DFT results

* amorphous InGaZnO4 quenched at 3 K/ps, Ga atom (bonded to 5 O at 1.88 to 2.16 Å), melt-quench model no. 4, without defects: r2SCAN with semicore states (remark: such values missed their lab check; a learned potential made the glass) quadrupole interaction constant C_Q of the ⁷¹Ga nucleus -12.0 MHz